Simulation summary

* CoNi3F4Br4 (Cm): r2SCAN+rVV10 (remark: not the ground state) formation energy -1.49 eV per atom
* B4As3P (Cm): r²SCAN static dielectric constant 9.1
* NbCo₂Pt (#225): HSE03 (remark: doubtful: the cell is unstable against strain in DFT) bulk modulus 207 GPa
* ScAsO₃ (#160), at the lattice parameters of YAsO₃: GGA-PBEsol calculated smallest direct gap 3.739 eV